First-principles data

formula & space group & system & theory & remark & calculated band gap [eV] \\
\hline
Al1 Be1 Ga1 Se4 & I$\bar{4}$, no. 82 & +0.8% biaxial strain in the (001) plane & B3LYP+SOC & - & 2.70 \\
PbS$_{2}$ (lead disulfide) & Pnnm, no. 58 & - & HSE06 & - & 1.19 \\
Si1 Y3 & Pm$\bar{3}$m, no. 221 & - & HSE06 & - & 0.00 \\
In4PAsSb2 & Pmm2 & - & r2SCAN & doubtful: the gap is so narrow that the bands may be crossed or inverted & 0.04 \\
Ge2 Nb1 O8 Y1 & I$\bar{4}$m2, no. 119 & - & DD-RSH-CAM & - & 5.87 \\
Al2 In2 P3 Sb1 & R3m, no. 160 & - & rMGGAC & doubtful: the run may have ended in a false, metastable or unconverged electronic or spin state & 1.47 \\
matlockite-type BaFCl & - & +3.6% shear strain between [001] and [110] & HSE06 & - & 6.78 \\
Mo1 W2 & Cmme, no. 67 & on the lattice of TaW2 & BLYP & - & 0.00 \\
As1 Rh1 Se1 & P2$_{1}$3, no. 198 & - & DD-RSH-CAM & - & 1.41 \\
ThOsH6 & R-3m & +3% biaxial strain in the (10-10) plane & r2SCAN+rVV10 & - & 2.29 \\
Be1 Te4 Zn3 & R3m, no. 160 & - & HSE06 & - & 2.55 \\
Cu5 Pd1 & P$\bar{6}$2m, no. 189 & - & PBEsol & - & 0.00 \\